- amorphous oxide of In and Ga in the atomic ratio 1:2, O atom (bonded to 3 Ga; 3.18 Å from the defect) at an O vacancy holding one H (charge -1; as H on metal; the missing O was bonded to 2 In and 1 Ga; nearest metals In at 1.9 Å, In at 1.9 Å, Ga at 1.9 Å, In at 3.3 Å and Ga at 3.5 Å): LAK on r2SCAN geometries (remark: such values missed their lab check; a learned potential made the glass; metals trap two of the electrons, and in HSE06 such forms are almost never as stable as charge +1) C_Q(¹⁷O) 4.03 MHz
- bare cubic TaN(100), distorted, Cl atom (bonded to Ta of the surface; one of 2 alike) of reacted SOCl2 (split into OS (on Ta) and 2 × Cl (on Ta)), coverage 0.65 per nm²: RPBE ΔSCF on r2SCAN+rVV10 geometries (remark: not checked against measurements; the thin slab distorts; the surface is metastable, as it has a lower form; the slab is probably too thin, so it may be 0.4 eV off; other products may be lower) Cl 2p3/2 binding energy shift relative to Cl bonded to S in gas-phase SOCl2 (work function of the adsorbate-free surface added) -4.82 eV
- otherwise H-covered diamond(110), reaction NH2* → NH* + H* (decomposition of an adsorbed fragment; the group's H moves to a surface C atom that is bonded to its site) at two bonded surface atoms (C-NH2 and bare C), 1.07 nm² cell: transition-state theory on RPBE//r2SCAN+rVV10 (remark: r2SCAN+rVV10 missed its lab check on barriers) decimal log of the per-second rate constant for surmounting the reaction barrier at 700 °C 5.4, decimal log of the per-second rate constant for surmounting the reaction barrier at 900 °C 6.7, decimal log of the per-second rate constant for surmounting the reaction barrier at 1100 °C 7.7
- hydroxylated α-Al2O3(0001) surface (15.3 bridging OH nm⁻²), reaction O-H* + Mn(EtCp)2 → O-Mn(EtCp)* + EtCpH (first ligand exchange), 1.37 nm² cell: r2SCAN+rVV10 (remark: this method missed its lab check on barriers; crowded by its periodic images) forward reaction barrier from the adsorbed state 1.00 eV, barrier for the back reaction of the adsorbed products 1.08 eV, overall energy barrier including desorption (largest rise from any state to a later one) 1.00 eV
- CH3-terminated Si(111) (one CH3 per surface Si atom), C atom (in CF2; bonded to 2 F, and to C and Si of the surface) of reacted CF2 (turned into C2H3F2 (with CH3 from the slab, on Si)), coverage 0.87 per nm²: r2SCAN+rVV10 (remark: other products may be lower) bond length d(C-F) 1.39 Å, length of the C–C bond to the surface 1.49 Å, C–Si(surf) bond length 1.97 Å, vertical distance above the highest heavy atom of the adsorbate-free surface 0.0 Å
- atomic F on the ferromagnetic Co(0001) surface, 2.1 F atoms/nm², most stable site: r2SCAN+rVV10 on rescaled rev-vdW-DF2 geometries (remark: the same calculation in rev-vdW-DF2 missed its lab check on pure metals) chemisorption energy of F relative to HF(g) − ½ H2(g), negative if exothermic -0.91 eV
- gas-phase oxidative addition Ru(PhEt) + H2S → RuH(PhEt)(SH), PhEt: ethylbenzene: r2SCAN-D4//ωB97X-D3(BJ) (ωB97X-V for some structures) (remark: the same calculation in ωB97M-V missed its lab check on activation energies; spin-contaminated) activation enthalpy at 298 K relative to the separated reactants on the singlet surface -74.4 kJ/mol
- near-interfacial H_i defect in an a-La2O3/a-HfO2 stack, 5.3 Å into the amorphous La2O3 from interface 2, bonded to 1 La + 1 O at charge +1, bonded to 3 La at charge -1: TASK (remark: one site in one model; includes a wider rearrangement of the stack; the same calculation in HSE06 missed its lab check) (+1/-1) charge transition level above the a-La2O3 VBM 2.50 eV
- c-boron nitride, Ni-on-B substitution, net spin 2 μB at charge -1 and 1 μB at charge -2: DD-r2SCAN mass-weighted structural difference ΔQ = (Σ mi ΔR_i²)^½ between charge states -1 and -2 0.69 amu^½ Å, maximum atomic displacement between charge states -1 and -2 0.06 Å
- wurtzite GaN with 33.3% Gd on the cation sublattice, (0001) film at -3% biaxial strain, one quasi-random Ga32Gd16N48 cell, uniform polarization reversal through the layered hexagonal structure: HSE06 on r2SCAN+rVV10 geometries (remark: 4f levels left out) theoretical Eg (at the transition state) 1.9 eV
- amorphous InGaZnO_x (In/Ga/Zn molar ratio 2/3/1), In atom (bonded to 5 O; to 6 O without the defect; 2.92 Å from the defect) at an O vacancy (charge +2; the missing O was bonded to 1 In and 2 Ga; nearest metals Ga at 1.9 Å, In at 2.0 Å, Ga at 2.2 Å, In at 2.9 Å and Ga at 3.6 Å): r²SCAN (remark: not checked against measurements; a learned potential made the glass; includes a lasting rearrangement of the glass; without the cell's charged background, about 0.2 eV higher per unit of positive charge; with the core hole its sign may differ) initial-state chemical shift of the In 1s binding energy from its mean in the defect-free film 0.09 eV, initial-state indium 1s core-electron binding energy minus that of the same atom without the defect 0.07 eV
- gallium mononitride, Mo-on-Ga substitution, charge +2, spin 1/2, about Cs symmetry, nucleus: Mo with 4 N at 1.90 to 1.93 Å, part of the defect and with the most spin: PBEsol on HSE06 geometries (remark: transition-metal guests' couplings missed their lab check; the orbital term is left out, and may be large) isotropic ⁹⁵Mo hyperfine coupling a 46.0 MHz, molybdenum-95 axial hyperfine coupling b (A∥ = a + 2b) 28.4 MHz
- CH2OH* dissociating to CHOH* + H* on Al/Cu-terminated θ-CuAl2(101): rev-vdW-DF2 (remark: this method missed its lab check) activation energy (Ea) relative to the adsorbed reactant state 1.34 eV
- Ni solute at the Σ9 (221)[1-10] STGB in fcc Rh, substituting for Rh, 4.62 solute atoms per nm²: PBEsol (remark: the functionals differ on the solute's moment) μ(Ni solute) 0.00 μ_B
- Al7BN8 (space group Cm, monoclinic), Ru-on-Al substitution, an ordered alloy, on the 4b site with 4 N neighbours at a mean 1.90 Å: DD-RSH-CAM (remark: less sure for a partly filled d or f shell) (-1/0) CTL above the VBM 3.62 eV, (-1/0) CTL below the CBM 2.27 eV, (-2/-1) CTL above the VBM 4.51 eV, (-2/-1) CTL below the CBM 1.38 eV, (-3/-2) CTL above the VBM 4.87 eV, (-3/-2) CTL below the CBM 1.02 eV
- single Zn adatom on uncoated GaAs(110): HSE06//r2SCAN+rVV10 (remark: the same calculation in r2SCAN+rVV10 missed its lab check on barriers) Ea for hopping along the fast-diffusion direction 0.597 eV, hopping diffusion barrier along the second easiest direction 0.605 eV
- first transition state of Si-O bond breaking in the wet etching of SiO2 by aqueous H2PO4⁻ (cluster model Si(OSiH3)(OH)F-OSiH3), 3 further explicit waters, etchant at 1 mol/L, associative path; at this point: Si-O forms: B3LYP-D4/C-PCM internuclear distance of the scissile Si–O bond to the leaving group 1.629 Å, magnitude of the unstable-mode frequency 110 cm⁻¹, interatomic distance r(Si-O) for the developing bond 2.291 Å, bond angle between the attacking and departing groups 81 °
- splitting of CH2NH2* into CH2* + NH2* on the mixed silicon/titanium-terminated Ti5Si3(0001) surface: rev-vdW-DF2 (remark: not checked against measurements; the program warned about an electronic state) reaction energy relative to isolated adsorbed species, without coadsorbate interactions -0.80 eV
- monoclinic HfO2 (space group P21/c), Si on Hf's site next to W on Hf's site, net spin 1 μB at charge +1 and 2 μB at charge 0, in a metastable form at charge 0: HISS (remark: such values missed their lab check) vertical luminescence energy for conduction-band electron capture, initial defect charge +1 1.05 eV, vertical excitation energy from the defect level to the CBM, initial charge state 0 3.18 eV
- aluminium nitride, Ta-on-Al substitution, charge +1, 1 unpaired electron: HSE06 (remark: from a small supercell, whose images affect the defect strongly) nearest-neighbor Ta–N distance (2 N atoms) 1.96 Å, Ta–N distance (3rd nearest N atom) 2.02 Å, distance between Ta and its 4th closest N neighbour 2.08 Å
- wurtzite Al0.67Sc0.33N carrying Zn on the cation sublattice at 4.17% site occupancy and O on the anion sublattice at 4.17% site occupancy, stress-free, one quasi-random Al30Sc16Zn2N46O2 cell, uniform polarization reversal through the layered hexagonal structure: LDA (remark: not checked against measurements) ΔEsw (switching barrier) 54.2 meV per formula unit, energy difference between the reversed and initial states at fixed dopant positions 8.8 meV per formula unit
- TiSi (space group Pnma), Ga migration by the interstitial mechanism, axes b < c < a: r²SCAN (remark: not checked against measurements) activation energy for migration in the [010] direction 1.98 eV, activation energy for migration in three dimensions 2.19 eV, solution energy at the highest saddle point, relative to bulk Ga 6.15 eV, energy of the true interstitial relative to the lowest-energy configuration, in which it occupies a host site 0.24 eV, migration barrier for purely interstitial diffusion, without occupying a host lattice site 1.73 eV
- alpha-cristobalite SiO2 (101) surface carrying 4.9 × 10¹⁴ single silanols/cm², gain peak (mostly the symmetric C-H stretch of CH2 bonded to C and Zn) in the infrared difference spectrum (after less before, reacting groups only, field normal to the surface, 20 cm-1 line width) of the step Hf-O-H* + ZnEt2 → Hf-O-ZnEt* + C2H6 (earlier: HfCl4 binds at O-H and loses Cl as HCl, then H2O replaces the grafted group's Cl with OH, releasing HCl (three times)), 1.6 nm² cell: r2SCAN+rVV10 (remark: not checked against measurements; the product may have lower forms) integrated absorption intensity A gained per cell, as for one IR line of equal height 8.4 km/mol
- polar Pca2_1 HfO2(001) slab between the (110) faces of two molybdenum electrodes shorted together, 8 cation planes thick, bcc Mo strained to fit the film, abrupt single-domain model, polarization counted from cubic fluorite, with 1/2 N added for each outermost cation at its top interface: PBEsol on r2SCAN+rVV10 geometries (remark: not checked against measurements; such voltages were far off in lab checks, mostly with the wrong sign) built-in voltage (ΦBn,top − ΦBn,bottom)/q at D = 0 -0.21 V
- self-trapped holes (a peroxide at charge +2) in amorphous In-Zn oxide (In:Zn = 5:1), mean over sites at the top of the valence band: DD-PBE0 (remark: a learned potential made the glass; not checked against measurements, and a related check on crystals missed) (0/+2) CTL below the CBM 1.20 eV, (0/+2) CTL above the VBM 1.34 eV
- polar-face SiO2/4H-SiC structure with one O atom near the interface replaced by N, 0.9 Å into the amorphous SiO2 from interface 1, the Si face, (0001), of 4H-SiC against SiO2, at a site bonded to 2 Si, Fermi level at the VBM of 4H-SiC, against N2 molecules and O2 molecules: r²SCAN (remark: one site in one model; its rebonding leaves an atom further out short of a bond; not checked against measurements) formation energy for a defect charge of +1 5.80 eV
- amorphous oxide of In and Ga in the atomic ratio 3:1, O atom (bonded to 4 In; 2.87 Å from the defect) at interstitial H (charge +1; as a hydroxyl; nearest metals In at 2.6 Å, In at 2.6 Å, In at 2.6 Å, In at 2.8 Å and In at 3.2 Å): LAK on r2SCAN geometries (remark: such values missed their lab check; a learned potential made the glass; includes a lasting rearrangement of the glass) C_Q(¹⁷O) -2.67 MHz
- rutile SnO2 (space group P42/mnm), Re on Sn's site, charge +2, spin 1/2, about D2h symmetry, nucleus: O with 3 Sn at 2.04 to 2.07 Å, 5.67 Å from the atom with the most spin, mean of 4 alike: HSE06 ¹⁷O principal hyperfine coupling constant (smallest in magnitude) -0.48 MHz, ¹⁷O principal hyperfine coupling constant (middle by magnitude) -0.49 MHz, largest-magnitude principal value of the ¹⁷O hyperfine tensor -1.05 MHz, core spin-polarisation contribution to A_iso(¹⁷O) 0.09 MHz
- ScAl (space group Pm-3m), free-standing 4.06 nm thick (110) film, 17 atomic layers, 300 K, current along [1-10]: r²SCAN (remark: not checked against measurements) G_ball/W 18.8 G₀/nm, conductance per unit cross-section in the ballistic limit 0.360 ×10¹⁵ S/m², conductance per unit cross section relative to bulk in the ballistic limit 0.931, conductivity relative to bulk at the same constant relaxation time 0.792
- ferroelectric lithium metatantalate (space group R3c, rhombohedral), Fe-on-Ta substitution: HSE06 minimum Fe–O interatomic distance in charge state +5 1.63 Å, off-center displacement of Fe (charge state +5) 0.44 Å, minimum Fe–O interatomic distance in charge state +4 1.66 Å, off-center displacement of Fe (charge state +4) 0.37 Å, minimum Fe–O interatomic distance in charge state +3 1.69 Å, off-center displacement of Fe (charge state +3) 0.43 Å
- precursor complex in the gas-phase ligand metathesis of TaH2(CH3)Cl2 with BH3 giving TaH3Cl2 and BH2CH3, singlet: r2SCAN-D4//ωB97X-D3(BJ) (remark: not checked against measurements) H − H(separated reactants) at 298 K -169.0 kJ/mol
- amorphous oxide of In and Ga in the atomic ratio 1:5, O atom (bonded to 3 Ga at 1.81 to 1.95 Å), defect-free, quenched sample 3: r2SCAN with semicore states (remark: such values missed their lab check; a learned potential made the glass) C_Q(¹⁷O) 5.77 MHz